Simulation summary

r2SCAN+rVV10 shifted to the HSE06 gap run on monoclinic C9H6BrNO in P21/c, No. 14 finished: direct-transition absorption onset at α = 1 × 10⁴ cm⁻¹ = 3.95 eV, calculated blueshift of the absorption onset from the bandgap = 0.00 eV, direct-transition absorption onset at α = 10 × 10⁴ cm⁻¹ = 3.95 eV, α_direct at λ = 589 nm = 0.00 per μm, limiting efficiency of a 0.5-micrometre-thick solar cell based on the direct absorption spectrum = 0.0 %
r2SCAN+U shifted to the HSE06 gap run on monoclinic BaVP2O8 in C2/m, No. 12 finished: direct-transition absorption onset at α = 1 × 10⁴ cm⁻¹ = 3.22 eV, calculated blueshift of the absorption onset from the bandgap = 0.14 eV, direct-transition absorption onset at α = 10 × 10⁴ cm⁻¹ = 4.23 eV, α_direct at λ = 589 nm = 0.00 per μm, limiting efficiency of a 0.5-micrometre-thick solar cell based on the direct absorption spectrum = 0.9 %
r2SCAN shifted to the HSE06 gap with spin–orbit coupling run on tetragonal Pa2BaRb2O7 in I4/mmm, No. 139 finished: direct-transition absorption onset at α = 1 × 10⁴ cm⁻¹ = 5.04 eV, calculated blueshift of the absorption onset from the bandgap = 0.51 eV, direct-transition absorption onset at α = 10 × 10⁴ cm⁻¹ = 5.87 eV, α_direct at λ = 589 nm = 0.00 per μm, limiting efficiency of a 0.5-micrometre-thick solar cell based on the direct absorption spectrum = 0.0 %
r2SCAN shifted to the HSE06 gap run on monoclinic Ra(OH)2·H2O in P21/m, No. 11 finished: direct-transition absorption onset at α = 1 × 10⁴ cm⁻¹ = 5.69 eV, calculated blueshift of the absorption onset from the bandgap = 0.05 eV, direct-transition absorption onset at α = 10 × 10⁴ cm⁻¹ = 6.79 eV, α_direct at λ = 589 nm = 0.00 per μm, limiting efficiency of a 0.5-micrometre-thick solar cell based on the direct absorption spectrum = 0.0 %
r2SCAN shifted to the HSE06 gap run on hexagonal CaOHBr in P63mc, No. 186 finished: direct-transition absorption onset at α = 1 × 10⁴ cm⁻¹ = 5.81 eV, calculated blueshift of the absorption onset from the bandgap = 0.03 eV, direct-transition absorption onset at α = 10 × 10⁴ cm⁻¹ = 6.85 eV, α_direct at λ = 589 nm = 0.00 per μm, limiting efficiency of a 0.5-micrometre-thick solar cell based on the direct absorption spectrum = 0.0 %
r2SCAN shifted to the HSE06 gap run on Sr4HfO6 in R-3c finished: direct-transition absorption onset at α = 1 × 10⁴ cm⁻¹ = 5.37 eV, calculated blueshift of the absorption onset from the bandgap = 0.00 eV, direct-transition absorption onset at α = 10 × 10⁴ cm⁻¹ = 5.56 eV, α_direct at λ = 589 nm = 0.00 per μm, limiting efficiency of a 0.5-micrometre-thick solar cell based on the direct absorption spectrum = 0.0 %
r2SCAN+rVV10 shifted to the HSE06 gap run on n-decane (C10H22) finished: direct-transition absorption onset at α = 1 × 10⁴ cm⁻¹ = 8.21 eV, calculated blueshift of the absorption onset from the bandgap = 0.09 eV, direct-transition absorption onset at α = 10 × 10⁴ cm⁻¹ = 8.37 eV, α_direct at λ = 589 nm = 0.00 per μm, limiting efficiency of a 0.5-micrometre-thick solar cell based on the direct absorption spectrum = 0.0 %
r2SCAN+rVV10 shifted to the HSE06 gap run on rhombohedral CdNa3Cs3Cl8 in R-3m, No. 166 finished: direct-transition absorption onset at α = 1 × 10⁴ cm⁻¹ = 5.51 eV, calculated blueshift of the absorption onset from the bandgap = 0.15 eV, direct-transition absorption onset at α = 10 × 10⁴ cm⁻¹ = 6.37 eV, α_direct at λ = 589 nm = 0.00 per μm, limiting efficiency of a 0.5-micrometre-thick solar cell based on the direct absorption spectrum = 0.0 %
r2SCAN shifted to the HSE06 gap run on monoclinic Ca2Mg(AsO4)2·2H2O in P21/c, No. 14 finished: direct-transition absorption onset at α = 1 × 10⁴ cm⁻¹ = 6.49 eV, calculated blueshift of the absorption onset from the bandgap = 0.32 eV, direct-transition absorption onset at α = 10 × 10⁴ cm⁻¹ = 7.09 eV, α_direct at λ = 589 nm = 0.00 per μm, limiting efficiency of a 0.5-micrometre-thick solar cell based on the direct absorption spectrum = 0.0 %
r2SCAN+rVV10 shifted to the HSE06 gap run on trigonal C6H18Cl2N18O4Zn in P3, No. 143 finished: direct-transition absorption onset at α = 1 × 10⁴ cm⁻¹ = 5.88 eV, calculated blueshift of the absorption onset from the bandgap = 0.02 eV, direct-transition absorption onset at α = 10 × 10⁴ cm⁻¹ = 5.93 eV, α_direct at λ = 589 nm = 0.00 per μm, limiting efficiency of a 0.5-micrometre-thick solar cell based on the direct absorption spectrum = 0.0 %
r2SCAN shifted to the HSE06 gap run on orthorhombic ZnLuRbO3 in Cmcm, No. 63 finished: direct-transition absorption onset at α = 1 × 10⁴ cm⁻¹ = 4.46 eV, calculated blueshift of the absorption onset from the bandgap = 0.12 eV, direct-transition absorption onset at α = 10 × 10⁴ cm⁻¹ = 5.59 eV, α_direct at λ = 589 nm = 0.00 per μm, limiting efficiency of a 0.5-micrometre-thick solar cell based on the direct absorption spectrum = 0.0 %
r2SCAN+rVV10 shifted to the HSE06 gap run on CuHPO3·2H2O in P21/c finished: direct-transition absorption onset at α = 1 × 10⁴ cm⁻¹ = 4.41 eV, calculated blueshift of the absorption onset from the bandgap = 0.01 eV, direct-transition absorption onset at α = 10 × 10⁴ cm⁻¹ = 4.94 eV, α_direct at λ = 589 nm = 0.00 per μm, limiting efficiency of a 0.5-micrometre-thick solar cell based on the direct absorption spectrum = 0.0 %